Computed values

zinc-blende SiGe (F-43m), Co on Si's site, an ordered alloy, charge -1, spin 1, about Cs symmetry by HSE06 hybrid DFT → spin population summed over all Co atoms 2.26 electrons, spin population summed over all Ge atoms -0.24 electrons, spin population summed over all Si atoms -0.02 electrons
diffusion of the pair of substitutional Mg and a vacancy on Ni sites along the (011) twin boundary in MnP-type NiSi by r2SCAN meta-GGA (remark: not checked against measurements; a path might leave an antisite behind) → migration barrier along [100] 1.98 eV, migration barrier along [01-1] 2.36 eV, lowest-direction migration energy relative to bulk -0.41 eV, migration barrier in the easiest direction minus the bulk's, plus the segregation energy -1.36 eV
one S atom on free-standing monolayer h-BN with a four-atom hole (one N and its three neighbours) whose 6 rim atoms are replaced by O by r²SCAN+rVV10 (remark: barely checked against measurements) → E(host) + E(free atom) − E(host + atom) at the lowest-energy site 0.24 eV, energy of the most stable site referenced to the pristine-sheet adatom 0.50 eV
alpha-TeO2 (P41212), Au on Te's site by r²SCAN with HSE06 band edges (remark: a further charge may be stable) → maximum stable charge state 1 e
α-quartz SiO2(10-10) with 7.6 vicinal silanols per nm², etch step (*O)Si(OH)3 + H2O(g) + H2O(g) → *OH + H2O(g) + Si(OH)4(g) (H2O breaking the last Si-O back bond, with a second H2O as the proton's relay; once the site has reacted with 2 H2O), in-plane cell area of 1.31 nm² by r²SCAN+rVV10 → theoretical electronic band gap of the thin slab prior to the step, with surface states included 6.37 eV
a-InZnO (In:Zn = 1:5), O atom (neighbours Zn at 2.00 Å (which has 5 O), Zn at 2.01 Å (4 O), Zn at 2.11 Å (5 O), Zn at 2.12 Å (4 O), In at 2.24 Å (6 O); 3.9 Å from the defect) at interstitial H (charge -1; as H on metal; nearest metals Zn at 1.6 Å, Zn at 1.7 Å, Zn at 2.9 Å, Zn at 3.2 Å and Zn at 3.2 Å) by HSE06 ΔSCF on r²SCAN geometries (remark: not checked against measurements; a learned potential made the glass; usually not the lowest form at this charge; includes a lasting rearrangement of the glass; without the cell's charged background, about 0.2 eV higher per unit of positive charge) → ΔE_B(O 1s) with respect to the pristine-film O average -0.17 eV
diffusion of the interstitial O along the coincidence interface of Al3Sc(111) with Ti(0001), CSL-type match of 1:4 surface cells, in-plane rotation 0°, Ti strain -1.6% and -1.6% by r2SCAN meta-GGA (remark: this method missed its lab check; an idealized interface; the defect probably lies lower away from the interface) → segregation energy relative to the same defect in bulk Al3Sc (negative = favourable) -1.57 eV
amorphous-phase AlOF, ligand transfer F* + SiHCl(CH3)2 → Cl* + SiHF(CH3)2, which hands Cl to a top Al atom (originally bonded to 4 F and 2 O), cell area 1.39 nm² by HSE06-D3(BJ)//r²SCAN+rVV10 (remark: not checked against measurements; one site of one small amorphous model; the starting site has a lower form) → energy of the most stable bound state found, relative to the separated reactants -1.44 eV, ΔE_rxn from the most strongly bound state found to the separated products 1.33 eV